Simulation summary

Q: What does r2SCAN+SOC give for a neutral vanadium interstitial in Ta3NbV2C3 (space group #8) (27-atom supercell, referenced to the pure elements) (remark: doubtful: it includes the strain energy of another functional's geometry)?
A: The defect formation energy is 4.18 eV.